Calculations on one impact of a neutral 25 eV Cl atom on Cl/Si(100)-(2×1) (two Cl per dimer, one on each atom) (incident along the normal, on a line that passes 1.91 Å from Si 1.2 Å below the top and 0.14 Å from Si 2.5 Å below the top, slab at 0 K, depths below the host's highest atom, negative above it) with r2SCAN molecular dynamics (remark: one trajectory, not a mean) yield a gain in potential energy (at 33.3 fs) of -0.58 eV, a gain in potential energy (at 38.6 fs) of -0.53 eV, a gain in potential energy (at 51.7 fs) of 11.09 eV, a gain in potential energy (at 90.5 fs) of 12.66 eV, a gain in potential energy (at 257.4 fs) of 11.73 eV and a gain in potential energy (at 383.4 fs) of 8.18 eV.

With r2SCAN molecular dynamics, we obtain for one impact of a neutral 15 eV Ar atom on rearranged form of amorphous Si3N4 with F and NH (incident along the normal, on a line that passes 1.77 Å from H 0.7 Å above the top and 1.30 Å from N at the top, slab at 0 K, depths below the host's highest atom, negative above it) (remark: one trajectory, not a mean; a learned potential made the glass) a gain in potential energy (at 236.8 fs) of 4.32 eV.

With r2SCAN molecular dynamics, we obtain for the recoil ejection of HfS from the surface of reconstructed m-HfO₂(001) with S_O substitutions at 11.4 nm⁻², introduced after reconstruction of the bare surface (kick along the outward normal to the group HfS as a whole with ligands that it shared with its neighbours, which has 2 Hf-O, 4 Hf-S and 2 S-Hf bonds to the surface and whose Hf lies 1.36 Å below the highest atom, 1.06 nm² cell at 0 K, one trajectory after a recoil of 19.54 eV) a gain in potential energy (at 106.32 fs) of 9.94 eV, a gain in potential energy (at 127.17 fs) of 10.93 eV, a gain in potential energy (at 151.03 fs) of 11.54 eV, a gain in potential energy (at 178.03 fs) of 12.36 eV, a gain in potential energy (at 211.03 fs) of 13.57 eV and a gain in potential energy (at 253.03 fs) of 13.43 eV.